Computed values

Q: What does r2SCAN give for BaGe2NbN5 in Pna21?
A: The magnetic moment per atom is 0.00 μB/atom.

Q: What does r2SCAN+U give for CrAlNiLi2O5 in R3m?
A: The spin-spiral stabilization energy relative to the most stable collinear configuration is 0.0 meV per magnetic atom, the twist rate of the spin spiral is 0 ° per nm and the spin-spiral turn angle between the closest neighbors that turn, measured from collinear alignment is 0.00 °.

Q: What does r2SCAN give for the erbium cobalt germanide ErCoGe in Pnma?
A: The E_form is -0.67 eV/atom.

Task: estimate the r2SCAN+rVV10 result for the cesium copper gallium telluride Cs4CuGaTe4 in P-42m.
Answer: E_form -0.94 eV/atom

Q: What does r2SCAN+DMFT at 600 K with a fixed double counting give for Co6Mn4CrVB6 in Amm2?
A: The magnetic-ion share of the DMFT DOS at the gap edge where that share is smaller (0 if gapless or if a wide band sets the gap) is 0.00 %.

Q: What does PBEsol+DMFT at 600 K with a fixed double counting give for orthorhombic Co2P (double counting: fixed, kelvin: 600)?
A: The magnetic-ion share of the DMFT DOS at the gap edge where that share is smaller (0 if gapless or if a wide band sets the gap) is 0.00 %.

Q: What does r2SCAN+rVV10 give for the iron gallium sulfide FeGa2S5 in Pmn21?
A: The calculated energy band gap is 1.17 eV.

Q: What does PBEsol+DMFT at 600 K with a fixed double counting give for the Zr-Tc-Zn compound ZrTcZn4 in F-43m?
A: The magnetic-ion share of the DMFT DOS at the gap edge where that share is smaller (0 if gapless or if a wide band sets the gap) is 0.00 %.

Q: What does r2SCAN+rVV10 give for the tin niobium fluoride SnNbF6 in C2/m?
A: The E_form is -2.98 eV/atom.

Task: estimate the r2SCAN result for beta-CrHgO4.
Answer: calculated energy band gap 1.74 eV

Q: What does r2SCAN give for the Cs-Na-Y-Bi compound CsNa2YBi2 in Pmmn?
A: The cell volume per atom is 38.3 Å^3/atom.

Task: estimate the r2SCAN+U result for Mg2HfV2O6 in Pnma.
Answer: largest atomic magnetic moment 2.12 μB, spontaneous magnetization 0.00 T and energy by which FM order is favored over the best competing order -177 meV per magnetic atom

Task: estimate the r2SCAN+rVV10 result for the indium tin oxide In2SnO4 in Pc.
Answer: crystallographic density D_x 6.57 g/cc, energy above the convex hull of competing phases 44 meV per atom and cohesive energy per atom 4.62 eV/atom

Q: What does r2SCAN give for the Mg-Ta-Mn compound MgTa2Mn in P4/mmm?
A: The crystallographic density D_x is 10.40 g/cc, the energy above the convex hull of competing phases is 274 meV per atom, the cohesive energy per atom is 5.01 eV/atom and the Fermi-level density of states is 0.60 per eV per atom.

Q: What does r2SCAN+rVV10 give for GaCl2F in C2/m?
A: The cell volume per atom is 21.1 Å^3/atom.

Task: estimate the r2SCAN result for the platinum selenide PtSe in P42/mmc.
Answer: cell volume per atom 21.7 Å^3/atom